- Ca6N2AsP [Pmn2_1]: rev-vdW-DF2 average electron effective mass 0.41 mₑ
- Cd2GeSiO6 [R3]: DFT (PBEsol) K0 176 GPa
- TiNbRu2 [Fm-3m]: DFT (PBEsol) (remark: doubtful) mean density of states in a window of roughly ±0.2 eV centred on EF 0.838 states/eV per atom
- ZnSiO3 [P-1]: PBE+D3 calculated largest energy gap near the Fermi level 3.095 eV, calculated occupied-unoccupied gap 3.095 eV
- Mg5Zn2O7 [C2/m], (100) slab, thickness t = 9.4 Å: DFT (PBE) ionization potential (IP) 4.6 eV
- PbMgSe2 [R-3m], (11-20) slab, thickness t = 4.1 Å: DFT (PBEsol) calculated energy gap 2.2 eV
- BaPtP [P2_13], substitutional K on the Ba site (K_Ba), on 1 of 8 sublattice sites: r2SCAN meta-GGA lattice parameter along the a axis 6.555 Å, average bond length at the dopant site (20 nearest neighbors) 3.669 Å, atomic volume change ΔΩ/Ω0 -0.587 %
- NbP [I4_1md], substitutional As on the P site (As_P), -2% (001) epitaxial strain, dopant fraction 1/18: DFT (PBEsol) (remark: doubtful: it includes the strain energy of another functional's geometry) substitutional energy 0.9 eV
- Al2NP [R3m], substitutional Ge on the Al site (Ge_Al) (4-fold site), on 1 of 14 sublattice sites: PBE+D3(BJ) lattice parameter along the a axis 3.433 Å, lattice constant c 17.39 Å, avg. dopant–NN distance 1.972 Å, atomic volume change ΔΩ/Ω0 -0.409 %
- Au2CuSn3 [P-3m1], (10-10) slab, thickness t = 7.4 Å: DFT (PBEsol) γ_surf 0.8 J/m²
- GeSi7 [R3], Al substituting for Ge, 1 in 4: DFT (PBEsol) lattice parameter along the a axis 9.436 Å, lattice constant c 5.725 Å, average bond length at the dopant site (4 nearest neighbors) 2.467 Å, atomic volume change ΔΩ/Ω0 0.154 %
- AuZn [P63/mmc], (10-10) surface, 6.8 Å film: RPBE mean density of states in a window of roughly ±0.2 eV centred on EF 0.297 states/eV per atom